Calculated properties

crystal, symmetry, method, remark, YFeNi4–YFePt4 mixing energy (P-6m2 endmembers as reference) [meV atom⁻¹]
hexagonal YFeNi3Pt, P-6m2, PBEsol, doubtful: the cell and its end members may not have kept one structure, -24.45